Within HSE06, NbS2 (P6_3/mmc) is found to have a calculated monolayer energy gap of 0.69 eV.

Within HSE06, NiPtS4 (P2/m) is found to have a calculated monolayer energy gap of 1.32 eV.

CuTe2I (P2_1/c) was studied in HSE06, where its calculated monolayer energy gap equals 1.83 eV.

HoTmGeBr2 (P3m1) was studied in HSE06 (remark: 4f levels left out), where its calculated monolayer energy gap equals 0.54 eV.